Simulation summary

With PBEsol ΔSCF on r2SCAN+rVV10 geometries, we obtain for a Mo atom (bonded to 4 N, and to 2 Mo of the surface) of intact adsorbed Mo(NtBu)2(NMe2)2 on uncovered (110) face of molybdenum (coverage 0.65 per nm²) (remark: its lab check passed, but had no case like this; at best metastable, as a reacted form is lower; less sure for a transition metal in a compound) a core-level Mo 3d5/2 binding energy (from the Fermi level, calibrated to one measured line) of 228.17 eV and a core-level Mo 3d5/2 binding-energy shift (relative to the substrate's own line) of 0.27 eV.